DFT results

PdAuSb2 [P-3m1]; GGA-PBEsol; computed energy gap 0.00 eV